When Zn2SeTe [P3m1] is calculated with PET-OMat-S (machine-learned potential), the cell volume per atom is 26.6 A^3/atom.